{"formula": "ordered In0.5Al0.5N", "sg": "P3m1", "case": "point defect S_N (next to 4 In), 6.25% S substitution", "xc": "DFT (r2SCAN)", "lattice constant a [Å]": 3.340, "c [Å]": 11.11, "average nearest-neighbor distance at the 4-coordinate dopant site [Å]": 2.449, "change in average atomic volume [%]": 3.665}
{"formula": "Zn2PBr", "sg": "R3m", "case": "under +1% of biaxial strain in the (0001) plane (on the ordered crystal's own axes)", "xc": "DFT (PBE)", "lattice constant a [Å]": 4.025, "c [Å]": 21.93}
{"formula": "lead magnesium selenide (PbMgSe2)", "sg": "R-3m", "xc": "DFT (r2SCAN)", "lattice constant a [Å]": 4.097, "c [Å]": 20.56}
{"formula": "intermetallic PdPb2", "sg": "I4/mcm", "experimental value": "a = 6.849, c = 5.833 Å (CuAl2 type, X-ray diffraction)", "xc": "DFT (PBE)", "lattice constant a [Å]": 7.013, "c [Å]": 5.950}
{"formula": "Pt4GeSi3", "sg": "Pm", "case": "Cu substituting for Pt (site 3 of 4), 1 in 16", "xc": "DFT (PBEsol)", "lattice constant a [Å]": 5.612, "lattice parameter b [Å]": 3.619, "c [Å]": 5.956, "average nearest-neighbor distance at the 10-coordinate dopant site [Å]": 2.635, "change in average atomic volume [%]": -0.649}
{"formula": "In3GaN2As2", "sg": "P-4m2", "case": "Sn substituting for As (site 2 of 3), 25% Sn", "xc": "DFT (PBEsol)", "lattice constant a [Å]": 3.765, "c [Å]": 23.13, "average nearest-neighbor distance at the 4-coordinate dopant site [Å]": 2.699, "change in average atomic volume [%]": 3.095}
{"formula": "dinickel boride (Ni2B)", "sg": "I4/mcm", "experimental value": "a = 4.989, c = 4.246 Å (CuAl2 type, X-ray powder diffraction)", "xc": "DFT (PBE)", "lattice constant a [Å]": 4.975, "c [Å]": 4.264}
{"formula": "GeSi2O6", "sg": "C2", "case": "point defect Sb_Ge, sublattice concentration 1/4", "xc": "DFT (LDA)", "lattice constant a [Å]": 8.574, "lattice parameter b [Å]": 4.867, "c [Å]": 5.600, "average nearest-neighbor distance at the 4-coordinate dopant site [Å]": 1.962, "change in average atomic volume [%]": 3.716}
{"formula": "In2Al2As2SbP", "sg": "Pm", "case": "point defect Si_As (site 2 of 2), 12.5% Si substitution", "xc": "DFT (PBE)", "lattice constant a [Å]": 6.040, "lattice parameter b [Å]": 4.228, "c [Å]": 8.494, "average nearest-neighbor distance at the 4-coordinate dopant site [Å]": 2.556, "change in average atomic volume [%]": -0.246}
{"formula": "boron arsenide (BAs)", "sg": "P6_3/mmc", "xc": "rev-vdW-DF2", "lattice constant a [Å]": 3.389, "c [Å]": 7.306}
{"formula": "tantalum niobium nitride (Ta2NbN3)", "sg": "Cm", "case": "point defect C_N (next to 1 Nb and 5 Ta), 11.1% C substitution", "xc": "DFT (PBEsol)", "lattice constant a [Å]": 7.655, "lattice parameter b [Å]": 2.939, "c [Å]": 5.836, "average nearest-neighbor distance at the 6-coordinate dopant site [Å]": 2.217, "change in average atomic volume [%]": 0.517}
{"formula": "ordered Ga0.5Al0.5N", "sg": "Pmc2_1", "case": "point defect Sn_Ga, sublattice concentration 1/8", "xc": "DFT (PBEsol)", "lattice constant a [Å]": 3.172, "lattice parameter b [Å]": 5.487, "c [Å]": 5.161, "average nearest-neighbor distance at the 4-coordinate dopant site [Å]": 2.136, "change in average atomic volume [%]": 2.922}
{"formula": "KAgGeF6", "sg": "F-43m", "case": "point defect Al_Ge, sublattice concentration 1/4", "xc": "DFT (PBE)", "lattice constant a [Å]": 8.457, "average nearest-neighbor distance at the 6-coordinate dopant site [Å]": 1.864, "change in average atomic volume [%]": -4.312}
{"formula": "aluminum germanide (Al3Ge)", "sg": "P6_3/mmc", "xc": "DFT (PBE)", "lattice constant a [Å]": 5.757, "c [Å]": 4.819, "density [g/cm3]": 3.687, "mean NN distance [Å]": 2.870, "average nearest-neighbor distance around Ge (CN = 12) [Å]": 2.905}
{"formula": "VTaC2", "sg": "R-3m", "xc": "DFT (PBE)", "lattice constant a [Å]": 3.080, "c [Å]": 14.90, "density [g/cm3]": 10.41, "mean NN distance [Å]": 2.153, "minimum interatomic distance [Å]": 2.136}
{"formula": "tantalum niobium oxide (TaNbO5)", "sg": "Pm", "xc": "DFT (PBEsol)", "lattice constant a [Å]": 3.841, "lattice parameter b [Å]": 3.854, "c [Å]": 6.775}
{"formula": "intermetallic TiNbRu4Al2", "sg": "R-3m", "xc": "DFT (PBE)", "lattice constant a [Å]": 4.342, "c [Å]": 21.25, "density [g/cm3]": 8.603, "mean NN distance [Å]": 2.637, "minimum interatomic distance [Å]": 2.621}
{"formula": "VSbO5", "sg": "Pm", "xc": "DFT (PBEsol)", "lattice constant a [Å]": 3.810, "lattice parameter b [Å]": 3.678, "c [Å]": 6.585, "density [g/cm3]": 4.734, "mean NN distance [Å]": 1.831, "average nearest-neighbor distance around V (CN = 6) [Å]": 1.914}
{"formula": "2H-silicon carbide", "case": "point defect N_C, sublattice concentration 1/24", "xc": "DFT (r2SCAN)", "lattice constant a [Å]": 3.067, "c [Å]": 5.044, "average nearest-neighbor distance at the 4-coordinate dopant site [Å]": 1.907, "change in average atomic volume [%]": -0.518}
{"formula": "magnesium hafnium tantalum oxide (MgHfTa2O8)", "sg": "C2", "xc": "DFT (PBE)", "lattice constant a [Å]": 6.805, "lattice parameter b [Å]": 10.80, "c [Å]": 4.947}
{"formula": "hafnium tantalum niobium carbide (HfTa4Nb2C7)", "sg": "R3m", "case": "point defect P_C (site 2 of 7), 14.3% P substitution", "xc": "DFT (PBEsol)", "lattice constant a [Å]": 3.177, "c [Å]": 56.81, "average nearest-neighbor distance at the 6-coordinate dopant site [Å]": 2.608, "change in average atomic volume [%]": 6.265}
{"formula": "titanium niobium nitride (TiNb2N3)", "sg": "Cmcm", "xc": "DFT (r2SCAN)", "lattice constant a [Å]": 2.963, "lattice parameter b [Å]": 15.37, "c [Å]": 5.422, "density [g/cm3]": 7.419, "mean NN distance [Å]": 2.172, "minimum interatomic distance [Å]": 2.153}
{"formula": "anti-rutile dititanium nitride", "experimental value": "a = 4.943, c = 3.036 Å (anti-rutile type, 298 K), density 4.91 g/cm³ (X-ray density)", "xc": "DFT (PBE)", "lattice constant a [Å]": 4.953, "c [Å]": 3.034, "density [g/cm3]": 4.898, "mean NN distance [Å]": 2.079, "minimum interatomic distance [Å]": 2.079}
{"formula": "In5AlN6", "sg": "P-4m2", "case": "C substituting for N (site 3 of 3), 8.33% C", "xc": "DFT (PBEsol)", "lattice constant a [Å]": 3.453, "c [Å]": 14.80, "average nearest-neighbor distance at the 4-coordinate dopant site [Å]": 2.095, "change in average atomic volume [%]": 1.094}